{"formula": "CsCr5Se8", "sg": "C2/m", "xc": "r2SCAN meta-GGA", "largest principal effective mass of holes [m₀]": 10.45, "density of states effective mass of holes m_dh [m₀]": 2.27, "splitting between the top two valence bands at the VBM [eV]": 0.25, "minimum VB1–VB2 splitting over states near the VBM [eV]": 0.03}